Calculated properties

At the rev-vdW-DF2 level, CH2C(C)CHC on Ru(0001) with 9.8 preadsorbed O atoms per nm² (in-plane cell area 1.02 nm²) (remark: the layer rearranges into a higher form than its reference, and a lower one may exist) shows a nearest surface Ru distance from adsorbate C of 1.96 angstrom, a largest C-C bond length inside the adsorbate of 1.48 angstrom and a C–H bond length in the adsorbate of 1.09 angstrom.